{"formula": "Hf8Zr2C7N", "sg": "P1", "case": "dopants close together", "xc": "hybrid DFT (HSE06)", "remark": "doubtful: it includes the strain energy of another functional's geometry", "pair association energy (negative favors association) [eV]": 0.067}
{"formula": "Mg2Zn5CdSe8", "sg": "P-42m", "case": "middle pair", "xc": "DFT-PBEsol", "pair association energy (negative favors association) [eV]": -0.038}
{"formula": "Ge7SbSi16", "sg": "Pm", "case": "intermediate pair", "xc": "hybrid DFT (HSE06)", "remark": "doubtful: it includes the strain energy of another functional's geometry", "pair association energy (negative favors association) [eV]": 0.190}
{"formula": "In2Al6SnSb7 (indium aluminum tin antimonide)", "sg": "Imm2", "case": "far configuration", "xc": "SCAN+rVV10", "remark": "doubtful: it includes the strain energy of another functional's geometry", "pair association energy (negative favors association) [eV]": -0.237}
{"formula": "ordered ZrTaSe3.5S0.5", "sg": "P3m1", "case": "far configuration", "xc": "DFT (LDA)", "remark": "doubtful: it includes the strain energy of another functional's geometry", "pair association energy (negative favors association) [eV]": -0.031}
{"formula": "ordered Mg1.75Cd0.25Rh", "sg": "C2", "case": "intermediate pair", "xc": "hybrid DFT (HSE06)", "remark": "doubtful: it includes the strain energy of another functional's geometry", "pair association energy (negative favors association) [eV]": 0.025}
{"formula": "Zn-Cd compound Zn25Cd2", "sg": "Cm", "case": "far configuration", "xc": "HSEsol", "remark": "doubtful: it includes the strain energy of another functional's geometry", "pair association energy (negative favors association) [eV]": 0.088}
{"formula": "Mn4InCo7Si4 (manganese indium cobalt silicide)", "sg": "Fd-3m", "case": "far configuration", "xc": "r²SCAN+rVV10", "remark": "doubtful", "pair association energy (negative favors association) [eV]": 0.054}
{"formula": "Ba6Au3Cu9Zn2As10", "sg": "P1", "case": "intermediate pair", "xc": "SG4", "remark": "doubtful: it includes the strain energy of another functional's geometry", "pair association energy (negative favors association) [eV]": 0.353}
{"formula": "ordered Pt2AgSe3.5S0.5", "sg": "C2", "case": "far configuration", "xc": "PET-OMAD-S (machine-learned potential)", "pair association energy (negative favors association) [eV]": 0.025}
{"formula": "Mg5SbZn3S9", "sg": "P1", "case": "far configuration", "xc": "hybrid DFT (HSE06)", "remark": "doubtful: the cell, or its vacuum, may be too small for this result", "pair association energy (negative favors association) [eV]": -0.087}
{"formula": "Rb3Ag3SbSe8", "sg": "P1", "case": "close pair", "xc": "HSE12", "remark": "doubtful: it includes the strain energy of another functional's geometry", "pair association energy (negative favors association) [eV]": 0.851}
{"formula": "NaZn7O8 (sodium zinc oxide)", "sg": "Fmm2", "case": "dopants close together", "xc": "DFT-PBEsol", "remark": "doubtful", "pair association energy (negative favors association) [eV]": 0.203}
{"formula": "CdIn5Ga2As6Sb2", "sg": "Cm", "case": "far pair", "xc": "DFT-PBEsol", "remark": "doubtful", "pair association energy (negative favors association) [eV]": 0.027}
{"formula": "BGe5N8", "sg": "P1", "case": "dopants close together", "xc": "PET-OMat-S (machine-learned potential)", "pair association energy (negative favors association) [eV]": 0.841}
{"formula": "Al4GaB7P12", "sg": "P3m1", "case": "far configuration", "xc": "DFT-PBEsol", "remark": "doubtful: the reference from which the result counts may be unsound", "pair association energy (negative favors association) [eV]": -0.648}
{"formula": "Ga5SiP2As3Sb", "sg": "Cm", "case": "far pair", "xc": "OFR2", "remark": "doubtful: it includes the strain energy of another functional's geometry", "pair association energy (negative favors association) [eV]": -0.196}
{"formula": "Ag-Pd-Zn-Al compound Ag8PdZnAl2", "sg": "P4mm", "case": "intermediate pair", "xc": "HISS", "remark": "doubtful: it includes the strain energy of another functional's geometry", "pair association energy (negative favors association) [eV]": -0.200}
{"formula": "Sn-Pt-Al compound SnPt11Al4", "sg": "Pm", "case": "far configuration", "xc": "SOGGA", "remark": "doubtful: it includes the strain energy of another functional's geometry", "pair association energy (negative favors association) [eV]": 0.604}
{"formula": "Y3MnAlPS6", "sg": "P1", "case": "intermediate pair", "xc": "optB88-vdW", "remark": "not the ground state; doubtful: it includes the strain energy of another functional's geometry", "pair association energy (negative favors association) [eV]": 0.675}
{"formula": "LuIn8As9 (lutetium indium arsenide)", "sg": "Cm", "case": "dopants close together", "xc": "DFT-PBEsol", "pair association energy (negative favors association) [eV]": -0.052}
{"formula": "Y3Ag3Al7Ge", "sg": "P-1", "case": "middle pair", "xc": "hybrid DFT (HSE06)", "remark": "doubtful: it includes the strain energy of another functional's geometry", "pair association energy (negative favors association) [eV]": -0.064}
{"formula": "SnBGe10", "sg": "P1", "case": "dopants close together", "xc": "DFT-PBEsol", "remark": "doubtful", "pair association energy (negative favors association) [eV]": 0.085}
{"formula": "W9Mo2Si16 (tungsten molybdenum silicide)", "sg": "P1", "case": "far configuration", "xc": "PET-OMAD-S (machine-learned potential)", "pair association energy (negative favors association) [eV]": -0.293}